## amorphous-phase InGaZnO4, O atom (bonded to 1 In, 2 Ga and 1 Zn; 3.61 Å from the defect) at interstitial H (charge -1; as H on metal; nearest metals Zn at 1.7 Å, Ga at 1.7 Å, Ga at 3.1 Å, In at 3.4 Å and In at 3.4 Å)
LAK on r2SCAN geometries results
remark: such values missed their lab check; a learned potential made the glass; usually not the lowest form at this charge; includes a lasting rearrangement of the glass; the sign means little, as η is near 1
quadrupole coupling C_Q of ¹⁷O: 0.62 MHz